Calculated properties

Task: estimate the r²SCAN+U result for the NiNaK2F6 (1 1 0) surface (I4/mmm, tetragonal) (top layer half a layer of K, then F).
Answer: magnetic moment within the atomic spheres of the uppermost Ni atoms 0.91 μB

Q: What does DFT-r2SCAN give for the SnTi3 (1 1 0) surface (Cmcm, orthorhombic) (top layer Ti, then Sn)?
A: The magnetic moment within the atomic spheres of the uppermost Ti atoms is 0.99 μB.

Q: What does DFT-r2SCAN give for the PuB6 (1 1 1) surface (Pm-3m, cubic) (top layer 3 B, then Pu)?
A: The magnetic moment within the atomic spheres of the uppermost Pu atoms is 4.84 μB.

Task: estimate the DFT-r2SCAN result for the Cr4YC4 (1 3 0) surface (I4/m, tetragonal) (top layer Cr, then CrC).
Answer: magnetic moment within the atomic spheres of the uppermost Cr atoms 2.02 μB

Task: estimate the DFT-r2SCAN result for the Rh2Gd (1 1 1) surface (Fd-3m, cubic) (top layer half a layer of Rh, then Gd).
Answer: magnetic moment within the atomic spheres of the uppermost Gd atoms 7.10 μB

Q: What does DFT-r2SCAN give for the IrPtSr2O6 (3 1 -1) surface (C2/m, monoclinic) (top layer O, then O, O and Sr)?
A: The magnetic moment within the atomic spheres of the uppermost O atoms is 0.21 μB and the magnetic moment within the atomic spheres of the uppermost Ir atoms is 0.75 μB.

Task: estimate the DFT-r2SCAN result for the SnNbTi (0 1 0) surface (Cmcm, orthorhombic) (top layer Ti, then Sn).
Answer: magnetic moment within the atomic spheres of the uppermost Ti atoms 0.85 μB

Q: What does r²SCAN+U give for the (01-12) surface of Ba6Ni5O15 (R32) (ending in O (out of BaO) over O, Ni, O, 2 Ba (out of Ba2O) and 2 O)?
A: The magnetic moment within the atomic spheres of the uppermost Ni atoms is 1.10 μB.

Q: What does r²SCAN+U give for the Mo2WO6 (1 0 0) surface (P42/mnm, tetragonal) (top layer O, then 2 O)?
A: The magnetic moment within the atomic spheres of the uppermost Mo atoms is 1.45 μB.

Task: estimate the DFT-r2SCAN result for the bcc Fe (1 0 0) surface (Im-3m, cubic) (top layer Fe, then Fe).
Answer: magnetic moment within the atomic spheres of the uppermost Fe atoms 3.18 μB

Q: What does DFT-r2SCAN give for the CuGdO2 (01-15) surface (R-3m, rhombohedral) (top layer half a layer of GdO2, then Cu)?
A: The magnetic moment within the atomic spheres of the uppermost Gd atoms is 6.84 μB.

Task: estimate the DFT-r2SCAN result for the Ir2MgBa3O9 (11-20) surface (P63/mmc, hexagonal) (top layer 3 O, then Ba3MgIr2O3).
Answer: magnetic moment within the atomic spheres of the uppermost Ir atoms 0.80 μB

Task: estimate the DFT-r2SCAN result for the Mn3Si (1 0 0) surface (Pmmn, orthorhombic) (top layer Mn3Si, then Mn3Si).
Answer: magnetic moment within the atomic spheres of the uppermost Mn atoms 3.58 μB

Q: What does r²SCAN+U give for the low-temperature 4H-MnSrO3 (0 0 1) surface (top layer half a layer of SrO, then O and Mn)?
A: The magnetic moment within the atomic spheres of the uppermost Mn atoms is 2.32 μB.

Task: estimate the DFT-r2SCAN result for the MnV10 (0 1 0) surface (C2/m, monoclinic) (top layer MnV10, then MnV10).
Answer: magnetic moment within the atomic spheres of the uppermost Mn atoms 3.18 μB

Task: estimate the DFT-r2SCAN result for the RhSr2O4 (1 0 1) surface (I41/acd, tetragonal) (top layer O, then SrO and Rh).
Answer: magnetic moment within the atomic spheres of the uppermost Rh atoms 0.65 μB

Task: estimate the DFT-r2SCAN result for the Ni7Ca2 (0001) surface (R-3m, rhombohedral) (top layer half a layer of Ni, then Ca).
Answer: magnetic moment within the atomic spheres of the uppermost Ni atoms 0.59 μB

Task: estimate the DFT-r2SCAN result for the Fe2VB4 (0 0 1) surface (Immm, orthorhombic) (top layer Fe, then B).
Answer: magnetic moment within the atomic spheres of the uppermost Fe atoms 2.17 μB

Task: estimate the r²SCAN+rVV10 result for the (10-14) surface of RbCeTe2 (R-3m) (ending in Te over RbCe).
Answer: magnetic moment within the atomic spheres of the uppermost Ce atoms 1.05 μB

Q: What does r²SCAN+rVV10 give for the (110) surface of AmSb (Fm-3m) (ending in AmSb over AmSb)?
A: The magnetic moment within the atomic spheres of the uppermost Am atoms is 6.50 μB.

Q: What does r²SCAN+U give for the CrBa3O5 (1 0 0) surface (I4/mcm, tetragonal) (top layer Ba, then 2 O) (remark: The ionisation energy lies outside the usual range, so it may be wrong)?
A: The magnetic moment within the atomic spheres of the uppermost Cr atoms is 1.51 μB.

Task: estimate the DFT-r2SCAN result for the Co2FeB (1 0 0) surface (Pnma, orthorhombic) (top layer Fe, then B).
Answer: magnetic moment within the atomic spheres of the uppermost Fe atoms 3.04 μB and magnetic moment within the atomic spheres of the uppermost Co atoms 1.82 μB

Q: What does DFT-r2SCAN give for the In2NiGd (0 1 0) surface (Cmcm, orthorhombic) (top layer Gd, then 2 In)?
A: The magnetic moment within the atomic spheres of the uppermost Gd atoms is 7.13 μB.

Q: What does DFT-r2SCAN give for the Ga2NiCe (1 3 1) surface (Cmmm, orthorhombic) (top layer Ni, then Ga)?
A: The magnetic moment within the atomic spheres of the uppermost Ce atoms is 1.01 μB.